{"compound": "PaAsSe", "space_group": "No. 129", "method": "r2SCAN+rVV10", "cohesive energy [eV/atom]": 5.53}
{"compound": "Y2Ru2Al", "space_group": "P4/mbm", "method": "DFT-r2SCAN", "calculated band gap [eV]": 0.00}